Calculated properties

At the DFT-PBEsol level, trigonal VMnGaC [P-3m1, #164] shows a density of states within about 0.4 eV of the Fermi level of 0.589 states/eV per atom, a spin polarisation near the Fermi level of -2.28 % and a largest spin moment on one atom of 2.035 μB.
According to DFT-PBEsol, a neutral Cu vacancy in trigonal Zr3PtCu2Al3 [P31m, #157] (supercell of 27 atoms) has a density of states within about 0.4 eV of the Fermi level of 0.629 states/eV per atom.
According to DFT-HSE06, trigonal Nb10Si7 [P-31m, #162] has a density of states within about 0.4 eV of the Fermi level of 0.389 states/eV per atom.
At the DFT-PBEsol level, orthorhombic CrMn5 [Amm2, #38] shows a density of states within about 0.4 eV of the Fermi level of 1.554 states/eV per atom.
According to DFT-HSE06, rhombohedral TaWMoP3 [R3, #146] has a density of states within about 0.4 eV of the Fermi level of 0.380 states/eV per atom.
At the N12 level, Y substituting for Lu in LuPt2Si2 [P4/nmm] (1 in 8) shows a density of states within about 0.4 eV of the Fermi level of 0.441 states/eV per atom.
At the r2SCAN+D3(BJ)+SOC level, a neutral H interstitial in Sc8As3Te3Se [R-3m] (30-atom cell) shows a density of states within about 0.4 eV of the Fermi level of 0.536 states/eV per atom.
At the DFT-PBEsol level, Ru substituting for Ir in IrPt2 [P-3m1] (1 in 9) shows a density of states within about 0.4 eV of the Fermi level of 1.361 states/eV per atom.
According to DFT-HSE06, Ru substituting for Al in Nb2AlC MAX phase [P63/mmc] (1 in 8) has a density of states within about 0.4 eV of the Fermi level of 0.360 states/eV per atom.
At the DFT-r2SCAN level, an Al-on-Pd substitution (site 1 of 4) in keithconnite (Pd20Te7) (on 1 of 20 sublattice sites) shows a density of states within about 0.4 eV of the Fermi level of 0.410 states/eV per atom.
According to optB86b-vdW, neutral antisite Zr on the Ge sublattice in monoclinic Zr4GeP2 [P2_1/m, #11] (supercell of 28 atoms) has a density of states within about 0.4 eV of the Fermi level of 0.593 states/eV per atom.
According to DFT (LDA), tetragonal CuAl7 [P4/mmm, #123] (remark: doubtful) has a density of states within about 0.4 eV of the Fermi level of 0.347 states/eV per atom.
According to DFT-HSE06, a Ni-on-Au substitution in trigonal Pd2Au3In3 [P31m, #157] (on 1 of 9 sublattice sites) has a density of states within about 0.4 eV of the Fermi level of 0.218 states/eV per atom.
At the DFT-HSE06 level, a Co-on-Ni substitution in rhombohedral Ca2Rh3Ni [R-3m, #166] (on 1 of 4 sublattice sites) shows a density of states within about 0.4 eV of the Fermi level of 0.344 states/eV per atom, a spin polarisation near the Fermi level of -31.51 %, a net spin moment of the cell of 9.434 μB and a largest spin moment on one atom of 2.059 μB.
At the vdW-DF level, orthorhombic HfZr2TiN2 [Amm2, #38] shows a density of states within about 0.4 eV of the Fermi level of 0.534 states/eV per atom.
At the HSE12s level, P substituting for N (site 2 of 2) in gamma-Nb4N3 [I4/mmm] (1 in 15) shows a density of states within about 0.4 eV of the Fermi level of 0.355 states/eV per atom.